Computed values

Q: What does GFN1-xTB (tight binding) give for WMoS₃Se (space group P3m1, No. 156) (ε = +3% along [11̄00], all other strain components zero)?
A: The conduction-band effective mass is 0.93 mₑ.

Q: What does r²SCAN give for Sr₂HfRuO₆ (space group C2/m, No. 12) ((001) biaxial strain, ε = +1.5%)?
A: The d_max from Sr to its first coordination shell is 3.091 Å and the ε_zz (z normal to the (001) plane) is -1.530 %.

Q: What does r²SCAN give for Ag₂ThN₂ (space group P3̄, No. 147) (external pressure of 6 GPa)?
A: The calculated lowest direct bandgap is 0.873 eV.

Task: estimate the PBEsol result for Hf₃WO₈ (space group Amm2, No. 38).
Answer: mass density 11.16 g/cc, average nearest-neighbor distance ⟨d_NN⟩ 2.066 Å, a 3.537 Å, cell length b 7.096 Å, c-axis lattice parameter 10.05 Å and avg. NN distance at the W site (4 neighbors) 2.044 Å

Task: estimate the PET-OMat-S (machine-learned potential) result for Ta2Ti2Si3Ge (space group Pm).
Answer: incompressibility 150 GPa

Q: What does PBE give for VNbO₂Se₂ (space group Cmmm, No. 65)?
A: The net magnetic moment μ is 0.00 μ_B/atom.

Task: estimate the PET-OMat-S (machine-learned potential) result for a 2D form of chromium thiophosphate (strained +1% along both in-plane axes).
Answer: strain energy 1.346 meV atom⁻¹ and average in-plane stress (tensile positive) 0.637 N/m

Q: What does MACE-MPA-0 (machine-learned potential) give for SnCdO2 (space group I4mm)?
A: The energy difference ΔE with respect to the Cm arrangement having 100% dissimilar-atom pairs is 41.02 meV atom⁻¹.

Task: estimate the PBE result for PbSiGe₂ (space group P3m1, No. 156).
Answer: a 4.222 Å, c-axis lattice parameter 21.19 Å, mass density 5.795 g/cc and average nearest-neighbor distance ⟨d_NN⟩ 2.553 Å

Task: estimate the PBE result for IrPtGeSi (space group Pm, No. 6).
Answer: avg. NN distance at the Ir site (10 neighbors) 2.708 Å

Task: estimate the PBEsol result for B2 TiAu (space group Pm-3m).
Answer: N(E) within ~0.2 eV of E_F 1.465 states/eV per atom, avg. Fermi velocity v_F 2.754 10⁵ m/s, electron spin polarization in an energy window around E_F 22.74 %, stiffness matrix element C11 144.7 GPa, stiffness matrix element C12 149.8 GPa and stiffness matrix element C44 65.59 GPa

Q: What does PBE give for manganese(II) tungstate (space group P2/c, No. 13) ((100) biaxial strain, ε = +4.5%)?
A: The net magnetic moment μ is 0.83 μ_B/atom.